Calculated properties

Within r2SCAN meta-GGA, the Ca–vacancy complex (Ca_Ga–V_Ga) in monoclinic Ga2O3 (at Ga sites with 4 O neighbors (average 1.84 Å) and 4 O neighbors (average 1.84 Å), spin moment 4 μB in the +2 charge state and 3 μB in the +1 charge state, with the +1 charge state in a metastable structure) (remark: it has rearranged away from the named sites; one charge is never the lowest (negative U); the same atoms are lower as another defect; the spin is unsure; the carrier changes its orbital on the way; one charge would lose its carrier to a band; a real capture probably passes through an excited state; from an extrapolated curve; such barriers missed their lab check, and real ones can be far lower) is found to have a classical electron capture barrier at charge +2 from the configuration coordinate diagram of 1.90 eV and a Marcus-theory energy barrier to electron capture, initial charge +2 of 1.73 eV.